DFT results

LaYNi4In2 (space group Pmm2) by DFT-r2SCAN => imaginary part of the interband dielectric function at 0.5 eV 75, imaginary part of the interband dielectric function at 0.75 eV 61, imaginary part of the interband dielectric function at 1 eV 38, imaginary part of the interband dielectric function at 1.25 eV 32, imaginary part of the interband dielectric function at 1.5 eV 25, imaginary part of the interband dielectric function at 2 eV 17
Sr5In2Bi (space group I4/mcm) by DFT-r2SCAN (remark: metallic, and in good metals electrons carry most of the heat) => bulk-to-shear modulus ratio 1.66, longitudinal speed of sound 3.10 km/s, sound velocity v_T (shear mode) 1.79 km/s, average acoustic velocity 1.99 km/s, Θ_D 175 K, lower limit of lattice thermal conductivity 0.32 W/m-K
W2Ru5SiB2 (space group P4/mbm) by DFT-r2SCAN => incompressibility 332 GPa
TlAg3ZrSe4 (space group P-43m) by r2SCAN+rVV10 => atomic volume 29.5 A^3/atom
Cr6AlSi (space group Pm-3) by DFT-r2SCAN => electric field gradient asymmetry η at the silicon nucleus 0.00
LiCa2NpN4 (space group I4/mmm) by DFT-r2SCAN => n-type DOS effective mass 7.1 m_0, effective density of states in the conduction band at 300 K 4.7e+20 cm⁻³, energy separation to the next conduction band 0.09 eV, hole effective mass 0.39 m_0, valence-band density-of-states effective mass 1.6 m_0, effective density of states in the valence band at 300 K 4.8e+19 cm⁻³
Co5Ga (space group C2/m) by DFT-r2SCAN => log-log slope of magnetic moment versus volume 0.47, bulk modulus 188 GPa
MgRuSn (space group Imma), recoil-free γ-ray resonance absorption by tin-119 by DFT-r2SCAN => Sn Mössbauer shift δ (w.r.t. CaSnO3 or SnO2) 1.76 mm/s, quadrupole splitting ΔE_Q of Sn -2.90 mm/s, principal component of the electric field gradient at the tin site 34.6 ×10²¹ V/m², electric field gradient asymmetry η at the tin nucleus 0.23